hybrid DFT (HSE06) predicts that SrYScTe4 (space group P2/m) (+0.8% biaxial strain in the (001) plane) (remark: without LO-TO splitting) has a highest Γ-point phonon frequency of 227 1/cm.